Si0.5Ge0.5(100)-2×1 capped with one H per dimer atom, etch step (*Ge)2(*SiH)GeH + HF(g) → (*Ge)2(*SiH)GeF + H2(g) (HF replacing H), lateral cell area of 1.22 nm² / r²SCAN+rVV10 (remark: one random arrangement of the alloy) / zero-point correction to the activation barrier (from the adsorbed state): -0.10 eV / zero-point correction to the transition-state energy (relative to the separated reactants): -0.05 eV / zero-point correction to the adsorption energy before reaction: 0.04 eV / zero-point correction to the reaction energy (from the separated reactants to the separated products): -0.12 eV
α-cristobalite SiO2(101) with 4.9 single silanols per nm², reaction O-SiMe2(NMe2)* + H → O-SiMe2(NMeCH2)* + H2 (hydrogen abstraction by a radical; following O-H* + SiMe2(NMe2)2 → O-SiMe2(NMe2)* + HNMe2; the grafted Si is bonded to one O of the surface), 1.63 nm² cell / r²SCAN+rVV10 / zero-point correction to the activation barrier (from the adsorbed state): -0.08 eV / zero-point correction to the transition-state energy (relative to the separated reactants): -0.07 eV / zero-point correction to the adsorption energy before reaction: 0.01 eV / zero-point correction to the reaction energy (from the separated reactants to the separated products): -0.11 eV
LaF3(0001) slab, ligand transfer F* + AlCl(CH3)2 → CH3* + AlFCl(CH3), which hands CH3 to a top La atom (originally bonded to 9 F), lateral cell area of 1.33 nm² / r²SCAN+rVV10 / zero-point correction to the activation barrier (from the adsorbed state): -0.03 eV / zero-point correction to the transition-state energy (relative to the separated reactants): 0.02 eV / zero-point correction to the adsorption energy before reaction: 0.06 eV / zero-point correction to the reaction energy (from the separated reactants to the separated products): -0.02 eV
Si(100)-(2×1), with one H on each dimer atom, etch step (*Si)2(*SiH)SiH + HCl(g) → (*Si)2SiHCl + *SiH2 (HCl breaking the Si-Si dimer bond), 1.18 nm² cell / r²SCAN+rVV10 / zero-point correction to the activation barrier (from the adsorbed state): -0.04 eV / zero-point correction to the transition-state energy (relative to the separated reactants): -0.02 eV / zero-point correction to the adsorption energy before reaction: 0.01 eV / zero-point correction to the reaction energy (from the separated reactants to the product): 0.07 eV
HfF4(100) with a single extra HfF4 formula unit, ligand transfer F* + Hhfac → hfac* + HF, which hands hfac to the added Hf atom (originally bonded to 6 F), lateral cell area of 1.52 nm² / r²SCAN+rVV10 / zero-point correction to the activation barrier (from the adsorbed state): -0.07 eV / zero-point correction to the transition-state energy (relative to the separated reactants): -0.04 eV / zero-point correction to the adsorption energy before reaction: 0.03 eV
clean w-ZnO(10-10), ligand transfer O* + NbF5 → O-NbF4* + F*, which hands F to a top Zn atom (originally bonded to 3 O), lateral cell area of 1.34 nm² / r²SCAN+rVV10 / zero-point correction to the activation barrier (from the adsorbed state): -0.02 eV / zero-point correction to the transition-state energy (relative to the separated reactants): 0.02 eV / zero-point correction to the adsorption energy before reaction: 0.04 eV / zero-point correction to the reaction energy (from the separated reactants to the product): 0.02 eV
otherwise hydrogen-terminated GaN(0001) surface with one substitutional magnesium atom on the nearest same-sublattice top-layer site not bonded to the reaction site, reaction NH2* + H* → NH3(g) (recombinative desorption) at two neighbouring top atoms (Ga-NH2 and Ga-H), H adatoms at 0.75 per surface atom, 1.05 nm² cell / r²SCAN+rVV10 (remark: the surface rearranged as it relaxed) / zero-point correction to the activation barrier: -0.09 eV / zero-point correction to the reaction energy (to the separated products): 0.03 eV
clean Si(001)-2×1, with its top layer of Ge, reaction Al (adatom) + Ge (top layer) → Al (top layer) + Ge (adatom) (an adatom's exchange into the top layer), 2.36 nm² cell / r²SCAN+rVV10 / zero-point correction to the activation barrier: -0.02 eV / zero-point correction to the reaction energy: 0.00 eV
stepped 4H-SiC(0001) surface with bilayer steps, H-terminated except at the reaction site, reaction C2H2(g) → C2H2* (addition to dangling bonds; one C atom bonds to the bare site) at a bare C atom at a step's edge, H adsorbed on a neighbouring C atom, 2.62 nm² slab cell / r²SCAN+rVV10 / zero-point correction to the activation barrier (from the adsorbed state): -0.01 eV / zero-point correction to the transition-state energy (relative to the separated reactants): 0.01 eV / zero-point correction to the adsorption energy before reaction: 0.02 eV / zero-point correction to the reaction energy (from the separated reactants to the product): 0.10 eV
H-terminated Si0.75Ge0.25(001)-(2×1), pseudomorphically strained to Si (−1.0%), reaction H* + H* → H2(g) (recombinative desorption) at neighbouring atoms of two dimers in one row (Ge-H and Ge-H), 2.36 nm² slab cell / r²SCAN+rVV10 (remark: one random arrangement of the alloy) / zero-point correction to the activation barrier: -0.07 eV / zero-point correction to the reaction energy (to the separated products): -0.14 eV
clean Si(001)-(2×1) with its surface layer replaced by Sb, reaction N (adatom) + Sb (top layer) → N (top layer) + Sb (adatom) (an adatom's exchange into the top layer), 2.36 nm² slab cell / r²SCAN+rVV10 / zero-point correction to the activation barrier (from an intermediate): -0.02 eV / zero-point correction to the reaction energy: 0.03 eV
bare Si(001)-(2×1) surface, biaxial strain +1.5%, reaction In (second layer) + Si (top layer) → In (top layer) + Si (second layer) (direct exchange between the top two layers; the two bonded atoms swap places directly, with no adatom or vacancy to help), 2.44 nm² slab cell / r²SCAN+rVV10 / zero-point correction to the activation barrier: -0.04 eV / zero-point correction to the reaction energy: 0.01 eV
clean Ge(111)-2×2 adatom surface, reaction SiH3CH3(g) → SiH2CH3* + H* (dissociative adsorption; SiH2CH3 goes to the Ge rest atom and H to the Ge adatom) at an adatom and the nearest rest atom (bare Ge and bare Ge), 1.66 nm² slab cell / r²SCAN+rVV10 / zero-point correction to the activation barrier (from the adsorbed state): -0.06 eV / zero-point correction to the transition-state energy (relative to the separated reactants): -0.04 eV / zero-point correction to the adsorption energy before reaction: 0.02 eV / zero-point correction to the reaction energy (from the separated reactants to the product): 0.01 eV
Si(001)-(2×1), bare except at the reaction site, reaction Cl* + H* → HCl(g) (recombinative desorption) at neighbouring atoms of two dimers in one row (Si-Cl and Sn-H), 2.36 nm² slab cell / r²SCAN+rVV10 (remark: the saddle may be that of another motion) / zero-point correction to the activation barrier: -0.02 eV
hydroxylated monoclinic ZrO2(-111), with 4.5 bridging OH per nm², reaction O-Hf(NEtMe)3* + H2O → O-Hf(NEtMe)2(OH)* + HNEtMe (co-reactant's ligand exchange; following O-H* + Hf(NEtMe)4 → O-Hf(NEtMe)3* + HNEtMe; the grafted Hf is bonded to two O of the surface), 1.33 nm² cell / r²SCAN+rVV10 / zero-point correction to the activation barrier (from the adsorbed state): -0.10 eV / zero-point correction to the transition-state energy (relative to the separated reactants): 0.02 eV / zero-point correction to the adsorption energy before reaction: 0.12 eV / zero-point correction to the reaction energy (from the separated reactants to the separated products): 0.06 eV
clean Si(001)-2×1, with its top layer of Ge, reaction Sb (second layer) + Ge (top layer) → Sb (top layer) + Ge (second layer) (direct exchange between the top two layers; the two bonded atoms swap places directly, with no adatom or vacancy to help), 2.36 nm² cell / r²SCAN+rVV10 / zero-point correction to the activation barrier: -0.03 eV / zero-point correction to the reaction energy: 0.01 eV
bare Rh(111), reaction BCl3 → BCl2* + Cl* (dissociative adsorption), 0.99 nm² cell / r²SCAN+rVV10 (remark: r2SCAN+rVV10's magnetism here may be an artefact) / zero-point correction to the activation barrier (from the adsorbed state): -0.02 eV / zero-point correction to the transition-state energy (relative to the separated reactants): -0.03 eV / zero-point correction to the adsorption energy before reaction: 0.00 eV / zero-point correction to the reaction energy (from the separated reactants to the product): -0.02 eV
bare GaAs(110), reaction SiMe3(NMe2) → SiMe3* + NMe2* (dissociative adsorption), 1.35 nm² cell / r²SCAN+rVV10 / zero-point correction to the activation barrier (from the adsorbed state): -0.03 eV / zero-point correction to the transition-state energy (relative to the separated reactants): -0.02 eV / zero-point correction to the adsorption energy before reaction: 0.01 eV / zero-point correction to the reaction energy (from the separated reactants to the product): -0.01 eV
hydroxylated bixbyite In2O3(111), with 3.4 bridging OH per nm², reaction O-H* + SiH(NMe2)3 → O-SiH(NMe2)2* + HNMe2 (first ligand exchange), 1.78 nm² cell / r²SCAN+rVV10 / zero-point correction to the activation barrier (from the adsorbed state): 0.01 eV / zero-point correction to the transition-state energy (relative to the separated reactants): 0.02 eV / zero-point correction to the adsorption energy before reaction: 0.01 eV / zero-point correction to the reaction energy (from the separated reactants to the separated products): 0.00 eV
AlN(10-10) surface terminated by one OH per top-layer Al and one H per top-layer N, reaction O-H* + MoO2Cl2 → O-MoO2Cl* + HCl (first ligand exchange), 0.93 nm² slab cell / r²SCAN+rVV10 / zero-point correction to the activation barrier (from the adsorbed state): -0.15 eV / zero-point correction to the transition-state energy (relative to the separated reactants): -0.11 eV / zero-point correction to the adsorption energy before reaction: 0.04 eV / zero-point correction to the reaction energy (from the separated reactants to the separated products): -0.11 eV
a-InGaZnO4 with 6.9 OH/nm², reaction O-H* + TiCl4 → O-TiCl3* + HCl (first ligand exchange), 1.16 nm² slab cell / r²SCAN+rVV10 (remark: one patch of a glass that a learned potential made; other bonds change too) / zero-point correction to the activation barrier (from the start of the path): -0.15 eV / zero-point correction to the transition-state energy (relative to the separated reactants): -0.12 eV / zero-point correction to the reaction energy (from the separated reactants to the separated products): -0.14 eV
hydroxylated monoclinic HfO2(-111) with 2.3 terminal and 2.3 bridging OH/nm², reaction O-MoO2Cl* + H2O → O-MoO2(OH)* + HCl (co-reactant's ligand exchange; following O-H* + MoO2Cl2 → O-MoO2Cl* + HCl; the grafted Mo is bonded to two O of the surface), 1.31 nm² slab cell / r²SCAN+rVV10 / zero-point correction to the activation barrier (from the adsorbed state): -0.11 eV / zero-point correction to the transition-state energy (relative to the separated reactants): 0.00 eV / zero-point correction to the adsorption energy before reaction: 0.11 eV / zero-point correction to the reaction energy (from the separated reactants to the separated products): -0.08 eV
m-WO3(001), clean surface, etch step HCl(g) → Cl (on 1 W) + H (on 1 O) (HCl splitting its H-Cl bond, starting over W and O), lateral cell area of 1.08 nm² / r²SCAN+rVV10 / zero-point correction to the activation barrier (from the adsorbed state): -0.05 eV / zero-point correction to the transition-state energy (relative to the separated reactants): 0.01 eV / zero-point correction to the adsorption energy before reaction: 0.06 eV / zero-point correction to the reaction energy (from the separated reactants to the product): 0.10 eV
InN(0001) surface with spectator H adatoms away from the reaction site, reaction GaH(g) + NH2* → NH(GaH2)* (insertion in a surface bond) at a surface In atom, 0.75 ML H coverage, H on an adjacent In, 1.30 nm² surface cell / r²SCAN+rVV10 (remark: the surface rearranged as it relaxed) / zero-point correction to the activation barrier (from the adsorbed state): -0.20 eV / zero-point correction to the transition-state energy (relative to the separated reactants): -0.07 eV / zero-point correction to the adsorption energy before reaction: 0.13 eV / zero-point correction to the reaction energy (from the separated reactants to the product): -0.03 eV